First-principles data

LAK predicts that a film with its surfaces parallel to the (001) planes of SrS (approx. thickness 15 Å, Pb instead of the outermost Sr) has an ionization potential of 4.77 eV.
GGA-PBEsol predicts that the (0001) trigonal Fr2ThI6 surface [P-3m1] (13.7 Å thin film) has an ionization potential of 5.85 eV.
DFT-LDA predicts that the (0 1 0) orthorhombic CaH2F4 surface [Fddd] (12.6 Å thin film) has an ionization potential of 8.84 eV.
GGA-PBEsol predicts that the (0 1 0) monoclinic NaLiZnSe2 surface [C2/m] (6.1 Å thin film) has an ionization potential of 4.60 eV.
HISS predicts that a film with its surfaces parallel to the (11-20) planes of KCuCl2 (approximately 10 Å thick, indexed in the unit cell of the ordered structure) has an ionization potential of 7.09 eV.
r2SCAN meta-GGA gives the (1 0 1) tetragonal ordered Li2S0.5Se0.5 surface [P4/mmm] (16.7 Å thin film) (remark: doubtful: the cell may not be fully relaxed) an ionization potential of 4.75 eV.
HSE06+D3 predicts that a two-dimensional structure of orthorhombic ZnSbI [Cmcm] (N = 2 layers) has an ionization potential of 5.25 eV.
HSE06 hybrid DFT predicts that the (1 0 0) tetragonal KNa2VO4 surface [I-42m] (5.7 Å thin film) has an ionization potential of 6.64 eV.
mTASK predicts that a two-dimensional structure of rhombohedral Te2As2Se [R-3m] (layer number N = 1) has an ionization potential of 4.63 eV.
HSE06 hybrid DFT gives the (0 0 1) monoclinic BaWO4 surface [P21/m] (7.3 Å thin film) an ionization potential of 6.99 eV.
HSE06 hybrid DFT gives a film with its surfaces parallel to the (10-10) planes of BaO (approx. thickness 8 Å, Pb instead of the outermost Ba) an ionization potential of 5.00 eV.
HSE06 hybrid DFT predicts that the (001) surface of Zn2WO4 [C2/c] (8.7 Å film) (remark: doubtful: the cells may differ in a second way, such as a distortion that only some of them made, so their differences needn't come from the stated change) has an ionization potential of 5.56 eV.
GGA-PBEsol gives the (11-20) trigonal NaLiBe2P2 surface [P-3m1] (3.6 Å thin film) an ionization potential of 4.25 eV.
HISS predicts that the (100) surface of Ga2Al3Sb5 [I-4m2] (6.5 Å film) has an ionization potential of 5.39 eV.
DFT-LDA predicts that the (0 1 0) orthorhombic MgPb2SSe2 surface [Imm2] (5.9 Å thin film) has an ionization potential of 4.68 eV.
HSE06 hybrid DFT predicts that the (1 0 0) tetragonal Zn3SSe2 surface [I-4m2] (7.8 Å thin film) has an ionization potential of 6.41 eV.
GGA-PBEsol gives the (11-20) rhombohedral InGaNAs surface [R3m] (7.4 Å thin film) an ionization potential of 4.84 eV.
HSE12 predicts that the (10-10) trigonal MgCd3Zn2S6 surface [P31m] (6.0 Å thin film) has an ionization potential of 7.10 eV.
GGA-PBEsol gives the (11-20) hexagonal Na2AgAuTe2 surface [P-6m2] (9.3 Å thin film) an ionization potential of 5.22 eV.
GGA-PBEsol predicts that a two-dimensional structure of AsSeCl (remark: doubtful) has an ionization potential of 5.66 eV.
HSE06 hybrid DFT predicts that the (0001) rhombohedral YLuO3 surface [R-3] (9.9 Å thin film) has an ionization potential of 4.43 eV.
HSE06 hybrid DFT predicts that the (1 1 0) tetragonal K5HBr4 surface [I4/mmm] (13.0 Å thin film) has an ionization potential of 5.05 eV.
DFT-LDA gives the (1 0 1) tetragonal HfO2 surface (8.8 Å thin film) an ionization potential of 7.04 eV.
r2SCAN meta-GGA predicts that the (0 1 0) orthorhombic InAl4As3Sb2 surface [Imm2] (4.2 Å thin film) has an ionization potential of 5.27 eV.